* LaPdMnGe₂ [No. 119], P = 10 GPa: r2SCAN softest optical mode frequency at q = 0 (negative if unstable) 88.95 cm^-1
* Ni₂SnO₄ [No. 227]: r2SCAN (remark: not the ground state) softest optical mode frequency at q = 0 (negative if unstable) 145.7 cm^-1
* NaLi₂As [No. 225]: vdW-DF-cx softest optical mode frequency at q = 0 (negative if unstable) 143.6 cm^-1
* RuPtO₄ [No. 65], under biaxial strain of -1.2% in the (001) plane: PBEsol softest optical mode frequency at q = 0 (negative if unstable) 55.40 cm^-1
* ordered Hf₀.₅Ti₀.₅Sn [No. 123]: LDA softest optical mode frequency at q = 0 (negative if unstable) 99.65 cm^-1
* hexagonal Co2Ge [P63/mmc]: PET-OMat-S (machine-learned potential) softest optical mode frequency at q = 0 (negative if unstable) 74.00 cm^-1
* YRhIn₂ [No. 63], under biaxial strain of +1.6% in the (100) plane: HSE06 softest optical mode frequency at q = 0 (negative if unstable) 82.01 cm^-1
* SrMgAgSn₂ [No. 119], -1.5% [001] uniaxial strain: r2SCAN softest optical mode frequency at q = 0 (negative if unstable) 37.66 cm^-1